{"compound": "bare Ag(111) following hydrogen adsorption, 20.8 × 10¹⁴ cm⁻² H added", "system": "0.86 nm² cell", "method": "r²SCAN+rVV10", "remark": "a rebuilt layer, which a real surface needn't reach; from a provisional projection", "mean ICOHP in the starting surface of the silver–silver back bonds that remain intact, surface Ag subsequently bonded to 3 added H [eV]": -0.63, "back-bond strength as mean ICOHP after modification, intact Ag–Ag bonds of surface Ag bonded to 3 added H [eV]": -0.48}